compound & symmetry & system & method & remark & result \\
\hline
Ne + Lu system (two neutral atoms in free space) & - & lowest-energy state found, classical scattering from the repulsive branch, Ne incident on Lu at rest, as a function of laboratory energy & scalar-relativistic r²SCAN & not checked against measurements & −(1/N)(dE/dx)_n at E = 112 eV 67.1 eV Å²; −(1/N)(dE/dx)_n at E = 335 eV 119 eV Å²; −(1/N)(dE/dx)_n at E = 1115 eV 208 eV Å²; −(1/N)(dE/dx)_n at E = 3346 eV 310 eV Å² \\
hexagonal GaN (gallium mononitride) & P6$_3$mc & inversion boundary (IDB* model) with (10$\bar{1}$0) boundary plane, biaxially stretched by 2% in the plane & DFT (r2SCAN) & - & dilatation normal to the fault plane 0.034 angstrom \\
MoOCl$_4$ adsorption complex on clean Ir(111) & - & adsorbed without dissociation, 0.98/nm² & rev-vdW-DF2 & partly dissociated, with a bond stretched by over 18%; at best metastable, as a reacted form is lower in r2SCAN+rVV10 & shortest adsorbate–surface Mo–Ir distance 2.51 angstrom \\
cubic indium monophosphide & F$\bar{4}$3m & vacancy on the In sublattice (VIn), charge -1, spin 1, about C2v symmetry, nucleus: P with 4 In at 2.56 to 2.57 Å, 4.09 Å from the atom with the most spin, mean of 4 alike & hybrid DFT (HSE06) & a lower, rearranged state exists; the ground state is unsure; the isotropic part lacks core polarization & ³¹P HFC A$_{xx}$ (principal value of smallest magnitude) 8.12 MHz; median-magnitude eigenvalue of A(³¹P) 8.46 MHz; strongest principal phosphorus-31 hyperfine coupling 31.6 MHz \\
clean tungsten (110) surface & - & HfCl4 adsorbed on a full inhibitor layer of butyl(dimethylamino)dimethylsilane (bound by SiMe2(nBu)(NMe2) → SiC8H20N* + ½ H2; 2.0 per nm²), less one molecule per cell,, 1.48 nm² slab cell, gas phase at 10 Pa & transition-state theory on rev-vdW-DF2//r²SCAN+rVV10 & not checked against measurements; it binds more strongly between the inhibitors; with estimated vibrations & log10 θ$_{eq}$ of the intact molecule at 250 °C, neglecting reactions -8.6 \\
non-crystalline Ga-Zn oxide of metal composition Ga:Zn = 1:1 & - & Zn atom (neighbours O at 1.91, 1.94 and 1.97 Å; nearest metal Ga at 2.91 Å; 1.96 Å from the defect) at an O vacancy (charge +1; the missing O was bonded to 2 Ga and 1 Zn; nearest metals Ga at 1.8 Å, Zn at 2.0 Å, Ga at 2.7 Å, Ga at 3.5 Å and Ga at 3.6 Å) & HSE06 on r²SCAN geometries & not checked against measurements; a learned potential made the glass; the isotropic part lacks core polarization; this form is never the stable one in HSE06 & isotropic ⁶⁷Zn hyperfine coupling constant 54.5 MHz; ⁶⁷Zn hyperfine principal value (smallest in magnitude) 49.4 MHz; ⁶⁷Zn hyperfine principal value (intermediate in magnitude) 50.5 MHz; largest-magnitude ⁶⁷Zn A-tensor principal component 63.7 MHz \\
bcc molybdenum (110) junction with an approximately 10 Å thick melt-quenched MoO$_2$ film at the interface & - & lowest total energy among 3 small samples, stack order bottom → top, close-packed rows aligned parallel & LDA + Landauer transport & the same calculation in r2SCAN missed its lab check on sharp joins of pure metals; a learned potential made the glass; the film has reacted with the leads; its magnetic state is unsure & AR_↑ 12.5 fΩ m²; spin-down specific resistance 12.5 fΩ m² \\
holmium-doped Hf$_{0.5}$Zr$_{0.5}$O$_2$ in the polar Pca2_1 phase, Ho on 6.25% of cation sites with compensating V_O on 1.56% of O sites & - & no applied stress, one SQS realization with cell contents Hf$_{15}$Zr$_{15}$Ho$_2$O$_{63}$ & DFT (r2SCAN) & not checked against measurements & unit-cell parameter a 5.279 angstrom; b-axis lattice constant 5.066 angstrom; unit-cell edge c 5.106 angstrom \\
CH$_3$CH* → CH$_2$CH* + H* on Al/Rh-terminated RhAl(110) & - & - & harmonic transition-state theory on optB88-vdW//rev-vdW-DF2 & the same calculation in rev-vdW-DF2 missed its lab check on barriers & base-10 logarithm of the forward reaction rate constant in s⁻¹ at 200 °C 7.7; base-10 logarithm of the forward reaction rate constant in s⁻¹ at 300 °C 8.5; base-10 logarithm of the forward reaction rate constant in s⁻¹ at 400 °C 9.1; log10 of the reverse rate coefficient in s⁻¹ per surface site at 300 °C, for unit coverages of the reacting species 5.6 \\
Si-terminated CoSi$_2$(111) with one Co atom 3.8 Å below the surface replaced by W & - & tungsten relaxes away from the ideal site & rev-vdW-DF2 & - & height of W relative to the top atomic plane of the clean surface -2.83 angstrom; Δr(W) relative to the lattice site 0.95 angstrom; distance between W and the closest Si atom 2.39 angstrom; net charge on tungsten (Bader partitioning) -0.14 e; Δr$_{max}$ (host atoms) 1.17 angstrom \\
rutile-phase TiO$_2$ & - & (100) film at -3% biaxial strain, space group Pnnm, the ideal rutile cell's axes & DFT-PBEsol & not checked against measurements & cell parameter a 4.758 angstrom; b-axis length 4.455 angstrom; cell parameter along the c axis 2.851 angstrom; V$_f$.u. 30.22 Å³ \\
bare Cu(111) & - & C atom (bonded to 3 H and C) of intact adsorbed Si(nPr)(OMe)3, coverage 0.67 per nm² & r²SCAN on r²SCAN+rVV10 geometries & the hole is probably overscreened in this small cell & final-state Bader charge of C, including the core-hole charge -1.10 e; gain in QTAIM electron population of the adsorbate due to the core hole (exaggerates the charge transfer) 0.25 \\
hexagonal Al1 C1 Ti2 & P6$_3$/mmc & vacancy-mediated Co diffusion, Al-site substitutional–vacancy pair, vacancy also on the Al site & optB86b-vdW on r²SCAN geometries & the same calculation in r2SCAN missed its lab check; a lower path may be missing & activation energy of diffusion at a fixed vacancy concentration 0.57 eV \\
Cu$_2$O(100) with bridging OH at an areal density of 5.6/nm², standing in for copper's native oxide & - & reaction [C2H5O]* + Ru(tmm)(CO)3 → [C2H5O]Ru(tmm)(CO)2* + CO (Ru(tmm)(CO)3 = tricarbonyl(trimethylenemethane)ruthenium) at a full inhibitor layer of ethanol (bound by EtOH + OH* → C2H5O* + H2O; 5.6 per nm²), less one molecule per cell,, 1.43 nm² slab cell, gas phase at 10 Pa & transition-state theory on HSE06-D3(BJ)//r²SCAN+rVV10 & not checked against measurements; a higher saddle may lie on the way; a surface atom is drawn up, over an unknown barrier; an unconfirmed saddle; with estimated vibrations & log10 of the site-normalized net reaction rate in s⁻¹ at 150 °C, with competing channels neglected -35.4; log10 of the site-normalized net reaction rate in s⁻¹ at 250 °C, with competing channels neglected -28.9; log10 of the site-normalized net reaction rate in s⁻¹ at 350 °C, with competing channels neglected -24.5 \\
amorphous MoO$_3$ surface bearing 4.1 OH groups per square nanometer, a model of the native oxide on Mo metal & - & tricarbonyl(cycloheptatriene)molybdenum adsorbed, cell footprint 1.46 nm² & optB88-vdW//r²SCAN+rVV10 & not checked against measurements; an electron probably moves on adsorption; one patch of a glass that a learned potential made & adsorption energy of the intact molecule, negative when bound -1.36 eV \\
clean molybdenum (110) surface & - & MoCl5 adsorbed on a full inhibitor layer of ethanol (bound by EtOH → C2H5O* + ½ H2; 5.9 per nm²), less one molecule per cell,, cell footprint 1.54 nm² & transition-state theory on rev-vdW-DF2//r²SCAN+rVV10 & not checked against measurements; the inhibitors move aside, over an unknown barrier; the reference layer relaxed to a lower form; with estimated vibrations & activation energy for molecular desorption from the Arrhenius equation at 400 °C 4.72 eV; log10(k$_{des}$/s⁻¹) for molecular desorption at 250 °C -27.4; log10(k$_{des}$/s⁻¹) for molecular desorption at 400 °C -17.3; log10(k$_{des}$/s⁻¹) for molecular desorption at 550 °C -10.9 \\
transition state in the aqueous cleavage of the Ga-N bond of Ga(OH)2(H2O)-NHGa(OH)2(H2O) (a cluster model of GaN) by acid hydrolysis with H3O⁺ & - & 3 further explicit waters, etchant at 1 mol/L, hydrolysis; at this point: Ga-N breaks & B3LYP-D4/C-PCM & - & Ga–N_LG distance (LG: leaving group) 3.108 angstrom; imaginary-mode frequency ν$_i$ (magnitude) 87 1/cm \\
scandium-doped Hf$_{0.5}$Zr$_{0.5}$O$_2$, antipolar orthorhombic phase (Pbca), 6.25% of cation sites doped, 1.56% of oxygen sites vacant as compensation & - & on a (001) polar-phase template at -2% epitaxial strain, in its own energetically favored orientation, one Hf$_{15}$Zr$_{15}$Sc$_2$O$_{63}$ quasirandom configuration & DFT (LDA) & not checked against measurements & smallest pseudocubic lattice constant 4.896 angstrom; second-longest pseudocubic lattice parameter 5.083 angstrom; longest pseudocubic lattice constant 5.197 angstrom \\
aqueous-phase peroxyacetic acid oxidation of the Ge-H bond in a Ge(SiH$_3$)$_2$F-H cluster representing SiGe & - & etchant conc. 1 M, 3 added explicit waters, alternate to the lowest path located, single-step oxidation mechanism & r²SCAN-D4/SMD//B3LYP-D4 & this method missed its lab check; ωB97M-V's barriers for Ge and SiGe are far above those from measured etch rates & largest free energy barrier at 25 °C measured from the reactants or any preceding minimum 64.3 kJ/mol \\
bixbyite diindium trioxide & Ia$\bar{3}$ & N atom occupying an O lattice site (NO), +3 charge state with 2 unpaired spins, nitrogen displaced from the lattice site on relaxation, excluding scattering by free carriers & r²SCAN + T-matrix and Boltzmann transport & this method missed its lab check on dopants that give free carriers; the defect's scattering is probably a little low; leaves out scattering by the defect's spin or reorientation; rough, as it's largely extrapolated to long waves; rough, as an atom is too loosely held to be harmonic & k$_L$ (300 K, defect conc. 1e21 cm⁻³) 4.02 W/mK \\
reaction SiH$_2$(NSi$_2$H$_6$)(g) → SiH$_2$(g) + NSi$_2$H$_6$(g) & - & - & PBE0-D3(BJ)//ωB97X-D3(BJ) & not checked against measurements & D_0 3.81 eV \\
the gas-phase dissociative ionization e⁻ + ZrCl(OH) → Zr(OH) + Cl⁺ + 2 e⁻ & - & - & PBE0-D3(BJ)//ωB97X-D3(BJ) & not checked against measurements; a ground state's spin is unsure & thermochemical onset at 0 K 18.34 eV \\
In-Ga-Zn oxide (amorphous, 4:1:1 metal atomic ratio) & - & In atom (bonded to 6 O; 3.29 Å from the defect) at an O vacancy holding one H (charge -1; as H on metal; the missing O was bonded to 3 In and 1 Ga; nearest metals In at 1.6 Å, In at 1.7 Å, In at 2.5 Å, In at 3.3 Å and In at 3.4 Å) & LAK on r²SCAN geometries & such values missed their lab check, which had only other elements; a learned potential made the glass; it may ionize in a larger cell; metals trap two of the electrons, and in HSE06 such forms are almost never as stable as charge +1 & nuclear quadrupole interaction constant C_Q(¹¹⁵In) -231 MHz \\
one K atom on free-standing monolayer h-BN with a four-atom hole (one N and its three neighbours) whose 6 rim atoms each carry one H & - & - & r²SCAN+rVV10 & this method missed its lab check & E$_{sheet}$ + E$_{free}$ atom − E$_{sheet}$+atom at the most stable site 0.27 eV; E$_{TS}$ (through-sheet penetration, free atom = 0) 1.35 eV; lowest-energy-site energy with respect to bulk potassium 0.65 eV; energy at the through-sheet saddle point with respect to bulk potassium 2.27 eV; energy at the most stable site relative to an adatom on the pristine sheet -0.08 eV; energy at the through-sheet saddle point with respect to an adatom on the defect-free sheet 1.54 eV \\
gaseous B(OEt)3 & - & name: triethoxyborane (TEB) & ωB97M-V without VV10//ωB97X-D3(BJ) & not checked against measurements & mean static electronic polarizability ⟨α⟩ 15.1 Å³ \\
wurtzite-structure GaN with 4.17% of its cation sites occupied by Dy & - & no applied stress, one SQS realization with cell contents Ga$_{46}$Dy$_2$N$_{48}$ & r²SCAN+rVV10 & not checked against measurements & κ$_⊥$ (static, perpendicular to c, fixed strain) 9.82; ε$_{33}$^S (static) 10.92 \\
Si$_4$O$_5$N$_2$/Si(001) & - & Si atom (bonded to 2 O at 1.63 to 1.64 Å, 1 N at 1.72 Å and 1 Si at 2.34 Å; 4.4 Å from the defect's centre; 0.9 Å into the amorphous Si4O5N2 from the interface) at interstitial H (charge -1; 1.4 Å into the Si from the interface) in a stack & r²SCAN ΔSCF on HSE06 geometries & atoms' shifts narrowly missed their lab check; one small model of the interface; the frozen core made Si's shifts 12% too large in test molecules & ΔBE (Si 2p, same atom, with defect minus without) -0.31 eV \\
orthorhombic Cu4 Lu3 Si4 & Immm & relaxed using the r2SCAN functional, a the shortest axis and c the longest & DFT-PBEsol & - & (ρ₀λ)_a, constant mean free path 19.3 ×10⁻¹⁶ Ω m²; ρλ along the b axis at constant λ 27.8 ×10⁻¹⁶ Ω m²; c-axis ρ₀λ figure of merit in the constant-mean-free-path approximation 44.5 ×10⁻¹⁶ Ω m²; ρλ product (constant mean free path, from the direction-averaged conductivity) 27.2 ×10⁻¹⁶ Ω m² \\
the reaction TaN* → Ta* + N* on N-terminated ε-TaN(10-11) & - & - & harmonic transition-state theory on r²SCAN+rVV10//rev-vdW-DF2 & the same calculation in rev-vdW-DF2 missed its lab check on barriers; the barrier may be far too high, as the path may not begin at the reactant's lowest pose & base-10 logarithm of the forward reaction rate constant in s⁻¹ at 200 °C -6.4; base-10 logarithm of the forward reaction rate constant in s⁻¹ at 300 °C -3.0; base-10 logarithm of the forward reaction rate constant in s⁻¹ at 400 °C -0.6; log10 of the reverse rate coefficient in s⁻¹ per surface site at 300 °C, for unit coverages of the reacting species 8.9 \\
a-SiO$_2$ (4.1 OH/nm²) & - & reaction [C4H7O2]* + MoCl5 → Cl* + [C4H7O2]MoCl4 at a full inhibitor layer of butanoic acid (bound by nPrCOOH + OH* → C4H7O2* + H2O; 3.4 per nm²), less one molecule per cell,, cell footprint 1.45 nm² & r²SCAN+rVV10 & one patch of a glass that a learned potential made; the slab has a lower form & atoms-in-molecules (AIM) charge of the reacting Si atom at the transition state 3.26 e; atoms-in-molecules (AIM) charge of the reacting O atom at the transition state -1.25 e; atoms-in-molecules (AIM) charge of the reacting Mo atom at the transition state 2.18 e; atoms-in-molecules (AIM) charge of the reacting Cl atom at the transition state -0.63 e \\
Ga,Sc-codoped polar orthorhombic (Pca2_1) Hf$_{0.5}$Zr$_{0.5}$O$_2$ with Ga on 3.12% and Sc on 3.12% of the cation sites and compensating vacancies on 1.56% of the O sites & - & zero external stress, single Hf$_{15}$Zr$_{15}$GaScO$_{63}$ SQS cell, lowest-lying free (unconstrained) switching path found, 32-f.u. cell & HSE06 on r²SCAN+rVV10 geometries & - & calculated E$_{gap}$ (at the transition state) 5.33 eV \\
In-Ga-Zn oxide (amorphous, 3:1:2 metal atomic ratio) & - & O atom (bonded to 3 In; 2.78 Å from the defect) at an O vacancy (charge 0; the missing O was bonded to 2 In and 1 Ga; nearest metals In at 1.7 Å, In at 1.9 Å, Ga at 2.3 Å, In at 3.3 Å and In at 3.7 Å) & DFT (r2SCAN) & such values missed their lab check; a learned potential made the glass; it may ionize in a larger cell & C_Q (e²qQ/h) of ¹⁷O 4.78 MHz; quadrupolar asymmetry parameter η$_Q$ 0.37 \\